Computed values

amorphous InGaZnO4, Zn atom (bonded to 4 O at 1.90 to 2.02 Å), pristine, quenched model 6 by r2SCAN with semicore states (remark: such values missed their lab check; a learned potential made the glass) => quadrupole coupling C_Q of ⁶⁷Zn 27.0 MHz